Q: What does isotropic Eliashberg theory in r2SCAN give for KCu4Se3 (space group P4/mmm, #123)?
A: The r2SCAN-based isotropic Migdal–Eliashberg critical temperature corrected for spin-orbit interaction where applicable is 0.0 K.

Task: estimate the isotropic Eliashberg theory in r2SCAN result for CaAg10Zn2 (space group Fmmm, #69).
Answer: r2SCAN-based isotropic Migdal–Eliashberg critical temperature corrected for spin-orbit interaction where applicable 0.0 K

Q: What does isotropic Eliashberg theory in r2SCAN give for Sc2AsS (space group R-3m, #166)?
A: The r2SCAN-based isotropic Migdal–Eliashberg critical temperature corrected for spin-orbit interaction where applicable is 0.0 K.

Q: What does isotropic Eliashberg theory in r2SCAN give for rock-salt indium(III) arsenide (space group Fm-3m, #225)?
A: The r2SCAN-based isotropic Migdal–Eliashberg critical temperature corrected for spin-orbit interaction where applicable is 8.2 K.

Task: estimate the isotropic Eliashberg theory in r2SCAN result for ZrRh (space group Cmcm, #63).
Answer: r2SCAN-based isotropic Migdal–Eliashberg critical temperature corrected for spin-orbit interaction where applicable 0.0 K

Q: What does isotropic Eliashberg theory in r2SCAN give for MgTi4N5 (space group Immm, #71)?
A: The r2SCAN-based isotropic Migdal–Eliashberg critical temperature corrected for spin-orbit interaction where applicable is 8.4 K.

Q: What does isotropic Eliashberg theory in r2SCAN give for YNi4In6 (space group P-6m2) (spin-orbit: if heavy)?
A: The r2SCAN-based isotropic Migdal–Eliashberg critical temperature corrected for spin-orbit interaction where applicable is 0.2 K.

Q: What does isotropic Eliashberg theory in r2SCAN give for MoNiB2 (space group Pnma)?
A: The r2SCAN-based isotropic Migdal–Eliashberg critical temperature corrected for spin-orbit interaction where applicable is 0.0 K.

Q: What does isotropic Eliashberg theory in r2SCAN give for FeB-type YCu (space group Pnma, #62)?
A: The r2SCAN-based isotropic Migdal–Eliashberg critical temperature corrected for spin-orbit interaction where applicable is 0.2 K.

Q: What does isotropic Eliashberg theory in r2SCAN give for CsCl-type ruthenium monosilicide (space group Pm-3m, #221)?
A: The r2SCAN-based isotropic Migdal–Eliashberg critical temperature corrected for spin-orbit interaction where applicable is 0.0 K.

Task: estimate the isotropic Eliashberg theory in r2SCAN result for Ba3Nb4O12 (space group Im-3m).
Answer: r2SCAN-based isotropic Migdal–Eliashberg critical temperature corrected for spin-orbit interaction where applicable 0.0 K

Q: What does isotropic Eliashberg theory in r2SCAN give for Sc2CuSi3 (space group Fmmm, #69)?
A: The r2SCAN-based isotropic Migdal–Eliashberg critical temperature corrected for spin-orbit interaction where applicable is 0.0 K.